Calculations on CdHgTe2 (P3m1) (+2% biaxial strain in the (0001) plane) with GGA-PBEsol yield a mean atomic volume of 35.1 Å3/atom.